Calculated properties

Crystal & System & Method & Remark & Result \\
\hline
Si(100)-(2×1), with one H on each dimer atom & one impact of a neutral 25 eV Ar atom, incident along the normal, aimed at a point 0.1 Å from the middle of the widest gap between the top atoms, on a line that passes 1.91 Å from Si 1.2 Å below the top and 0.15 Å from Si 2.5 Å below the top, slab at 0 K, at the moment of the greatest force on the projectile & r2SCAN molecular dynamics & one trajectory, not a mean & force on the projectile 26.6 eV/Å; distance from the projectile to the nearest Si atom 1.60 Å; kinetic energy of the projectile 6.29 eV \\
C(0001) (graphite) & one impact of a neutral 48 eV Ar atom, incident along the normal, aimed at a point 0.1 Å from the highest C atom, on a line that passes 0.10 Å from C at the top and 1.36 Å from C at the top, slab at 0 K, at the moment of the greatest force on the projectile & r2SCAN molecular dynamics & one trajectory, not a mean & force on the projectile 51.1 eV/Å; distance from the projectile to the nearest C atom 1.27 Å; depth of the projectile (below the host's highest atom, negative above it) -0.98 Å; kinetic energy of the projectile 18.37 eV \\
fluorinated monoclinic HfO2(-111), with 18.3 F per nm² & one impact of a neutral 35 eV Ar atom, incident along the normal, aimed at a point 0.1 Å from the highest Hf atom, on a line that passes 0.54 Å from F 1.8 Å above the top and 0.10 Å from Hf at the top, slab at 0 K, at the moment of the greatest force on the projectile & r2SCAN molecular dynamics & one trajectory, not a mean & force on the projectile 35.5 eV/Å; distance from the projectile to the nearest F atom 1.49 Å; depth of the projectile (below the host's highest atom, negative above it) -2.77 Å; kinetic energy of the projectile 15.08 eV \\
pristine platinum (111) surface & one impact of a neutral 6.8 eV Xe atom, incidence angle 45° from the surface normal, impact parameters 1.61 and 0.84 Å to two top-layer Pt atoms, slab at 0 K, at peak force on the projectile & r2SCAN molecular dynamics & one trajectory, not a mean & force on the projectile 10.3 eV/Å; distance from the projectile to the nearest Pt atom 2.19 Å; depth of the projectile (below the host's highest atom, negative above it) -2.10 Å; kinetic energy of the projectile 4.05 eV \\
rearranged form of amorphous SiO2 with F & one impact of a neutral 25 eV Ar atom, incident along the normal, on a line that passes 0.81 Å from F at the top and 1.47 Å from Si 1.3 Å below the top, slab at 0 K, at the moment of the greatest force on the projectile & r2SCAN molecular dynamics & one trajectory, not a mean; a learned potential made the glass & force on the projectile 25.2 eV/Å; distance from the projectile to the nearest F atom 1.62 Å; depth of the projectile (below the host's highest atom, negative above it) -1.06 Å \\
bare W(100) & one impact of a neutral 15 eV He atom, incident along the normal, on a line that passes 0.77 Å from W at the top and 1.23 Å from W 1.5 Å below the top, slab at 0 K, at the moment of the greatest force on the projectile & r2SCAN molecular dynamics & one trajectory, not a mean & force on the projectile 42.5 eV/Å; distance from the projectile to the nearest W atom 1.19 Å; depth of the projectile (below the host's highest atom, negative above it) -0.79 Å; kinetic energy of the projectile 5.18 eV \\
pristine ruthenium (0001) surface & one impact of a neutral 5 eV H atom, normal impact on a slab at 0 K, aimed 0.1 Å away from the topmost Ru, with a top Ru atom 0.10 Å off the incident axis and another Ru, 2.0 Å deep, 1.48 Å off it, taken when the force acting on the projectile is strongest & r2SCAN molecular dynamics & one trajectory, not a mean; leaves out the loss to the electrons, which may be larger & force on the projectile 40.2 eV/Å; distance from the projectile to the nearest Ru atom 1.01 Å; depth of the projectile (below the host's highest atom, negative above it) -1.01 Å; kinetic energy of the projectile 0.11 eV \\
monolayer of MoS2 & one impact of a neutral 25 eV Ar atom, incident along the normal, aimed at a point 0.1 Å from the middle of the widest gap between the top atoms, on a line that passes 1.73 Å from S at the top and 1.87 Å from S at the top, slab at 0 K, at the moment of the greatest force on the projectile & r2SCAN molecular dynamics & one trajectory, not a mean & force on the projectile 13.9 eV/Å; distance from the projectile to the nearest S atom 2.01 Å; depth of the projectile (below the host's highest atom, negative above it) -0.69 Å; kinetic energy of the projectile 12.31 eV \\
bare MgO(100) & one impact of a neutral 35 eV Ar atom, incident along the normal, on a line that passes 1.09 Å from O at the top and 1.11 Å from Mg at the top, slab at 0 K, at the moment of the greatest force on the projectile & r2SCAN molecular dynamics & one trajectory, not a mean & force on the projectile 34.0 eV/Å; distance from the projectile to the nearest Mg atom 1.60 Å; depth of the projectile (below the host's highest atom, negative above it) -0.96 Å \\